LuTaO4 (space group Pc) by MACE-MPA-0 (machine-learned potential) => energy relative to the P2/c structure 22.26 meV/atom
fergusonite yttrium orthoniobate by DFT (PBE) => energy relative to the P2/c structure -5.30 meV/atom
aluminum orthotantalate (space group I41/a, No. 88) by DFT (PBE) => energy relative to the P2/c structure 53.58 meV/atom